## TaI5 (P-1)
r2SCAN+rVV10 results
ρ: 5.80 g/cm³
E_hull (compound itself excluded from the hull): -89 meV/atom
cohesive energy: 3.13 eV per atom
experimental value: TaI5 (hexagonal): density = 5.8 g/cm³ (298 K)

## AlB6V2 (Cmmm)
PBE results
atomic volume: 8.0 Å³/atom

## GaIBr2 (C2/m)
r2SCAN+D4 results
lattice energy: 87.8 kJ/mol

## Cs5GdS4 (P42/nmc)
PBE results
atomic volume: 54.3 Å³/atom

## Au5InY2 (P4/mmm)
r2SCAN results
atomic volume: 20.5 Å³/atom

## Ag7FeO2 (R-3m)
r2SCAN results
atomic volume: 15.3 Å³/atom

## Ba2LaBiO6 (P21/c)
r2SCAN results
enthalpy of formation: -2.60 eV per atom

## AsCr2RbSe2 (P-6m2)
r2SCAN+rVV10 results
magnetic moment per atom: 0.00 μB per atom

## Ca2MnO4 (I4/mmm)
r2SCAN+U results
magnetic moment per atom: 0.00 μB per atom

## La2MoO6 (I-42m)
PBE results
enthalpy of formation: -2.89 eV per atom

## BiIn2GaS6 (P21/m)
r2SCAN+rVV10 results
magnetic moment per atom: 0.00 μB per atom

## Bi3Pd2Sn4 (R-3m)
r2SCAN results
compression modulus: 68 GPa